Computed values

a (11-20)-oriented hexagonal Ti$_{3}$Zr$_{3}$SiAs$_{2}$ surface (P-62m, no. 189) (terminated by Ti over 2 Zr and, on the other side, terminated by 2 Ti over SiAs$_{2}$) was studied in r2SCAN, where its mean surface excess energy per unit area equals 2.01 J m-2 and its directionally averaged mean tensile surface stress f equals 1.3 N/m.
Within r2SCAN with HSE06 band edges, a substitutional O impurity at the P site (O$_{P}$) in chalcopyrite BeGeP$_{2}$ is found to have an unpaired-spin count for q = +1 of 0.00, an unpaired-spin count for q = 0 of 1 and an unpaired-spin count for q = -1 of 0.00.
a (001)-oriented orthorhombic Zr-Co-Ir-Cu compound Zr$_{8}$Co$_{2}$IrCu surface (C222, no. 21) (terminated by Zr over CoCu) was studied in r2SCAN, where its WF equals 3.60 eV.
Within r2SCAN on a learned potential's paths, Vac$_{Ba}$ migration in hexagonal barium niobium oxide (Ba$_{4}$Nb$_{2}$O$_{9}$) (P6$_{3}$/m, no. 176) (ion charge: 2, path: the easiest) is found to have a diffusion energy barrier of 0.97 eV.
An O vacancy defect (Vac$_{O}$) in ferroelectric NbLiO$_{3}$ (R3c, no. 161) was studied in DD-RSH-CAM (remark: further charges may be stable), where its ε(2+/+) − E$_{v}$ equals 4.77 eV, its E$_{c}$ − ε(2+/+) equals 1.43 eV, its ε(+/0) − E$_{v}$ equals 5.30 eV and its donor ionization energy (+/0) equals 0.90 eV.
Migration of the O interstitial in 4H-SiC (neutral) was studied in RPA+ on HSE06's orbitals (remark: The program warned of gap_may_close; this method missed its lab check), where its activation energy for migration in the (0 0 1) plane equals 2.91 eV.
Within r2SCAN+rVV10, BaSr2Zn2Ge2 (R-3m) is found to have a M$_{tot}$ (monolayer) of 1.88 μB per formula unit, a layer thickness d (between outermost atomic centres) of 9.06 Å, a single-layer strain on separation from the parent crystal of 0.4 %, a layer-to-layer distance in the crystal of 12.99 Å and a shortest distance between atoms in adjacent layers of 4.54 Å.
Within HSE06, a random mixed crystal of (Ba$_{x}$Sr$_{1-x}$)$_{2}$ZnWO$_{6}$ (x = 0.25) (Fm-3m, no. 225) (remark: The cell didn't keep the structure that is given, since the atoms of one kind of site moved 0.25 Å together, so its values are those of a distorted form) is found to have a theoretical E$_{gap}$ with SO coupling of 4.57 eV and a theoretical direct gap E$_{g}$^dir of 4.67 eV.